cubic RbF(100) grown on perovskite CaSnO3(010) was studied in r²SCAN+rVV10 with HSE06 band edges, where its VBO (RbF relative to CaSnO3) equals -2.69 eV and its CBO (RbF relative to CaSnO3) equals 0.839 eV.

trirutile MgSb2O6(100) grown on tetragonal ZnF2(100) was studied in r²SCAN+rVV10 with HSE06 band edges, where its VBO (MgSb2O6 relative to ZnF2) equals 1.32 eV and its CBO (MgSb2O6 relative to ZnF2) equals -1.57 eV.

orthorhombic Si2N2O(100) with a rhombohedral RbHoSe2(10-14) overlayer was studied in r²SCAN+rVV10, where its shortest distance across the interface equals 2.09 Å.

Within r²SCAN+rVV10, cubic RuAl(100) with a fcc Ag(100) overlayer, fit 3 is found to have a work of interfacial separation of 3.68 J m-2, a shortest distance across the interface of 2.83 Å and a contact potential of -0.0355 eV.

Within r2SCAN, pyrochlore Bi2Ir2O7 is found to have a mean atomic volume of 12.5 A^3/atom.

R-3m PtCoO2(0001) on P-1 Mg2V2O7(010) was studied in r²SCAN+rVV10 (remark: this method failed a lab check: work of separation), where its work of interfacial separation equals 2.25 J m-2.

cubic ScNiBi(100) with a rock-salt NaI(100) overlayer was studied in r²SCAN+rVV10, where its work of interfacial separation equals 0.855 J m-2, its shortest distance across the interface equals 2.74 Å and its interface dipole potential step ΔV equals -1.50 eV.

hexagonal Co(10-10) with a cubic Ir(100) overlayer was studied in r²SCAN+rVV10, where its work of interfacial separation equals 5.22 J m-2, its shortest distance across the interface equals 2.33 Å and its contact potential equals 0.889 eV.

Within r2SCAN, the SbTa/Al2O3 interface (remark: a learned potential made the glass) is found to have a work function of the metal surface exposed by separating the interface of 4.52 eV and an unrelaxed work of separation of 0.194 J m-2.

the cubic MgAu(100)/orthorhombic AlGaN2(010) [wurtzite (10-10)] contact was studied in r²SCAN+rVV10 with HSE06 band edges (remark: this method failed a lab check: a barrier's change between two metals on one substrate), where its electron injection barrier equals 1.82 eV and its hole injection barrier equals 2.57 eV.

ilmenite-type CaSnO3(10-14) with a cubic NaCl(100) overlayer, fit 2 was studied in r²SCAN+rVV10, where its work of interfacial separation equals 0.506 J m-2, its shortest distance across the interface equals 2.25 Å and its interface dipole potential step ΔV equals -0.636 eV.

hexagonal AlN(11-20) with an orthorhombic Co2Si(001) overlayer was studied in r²SCAN+rVV10 (remark: this method failed a lab check: work of separation), where its work of interfacial separation equals 2.18 J m-2.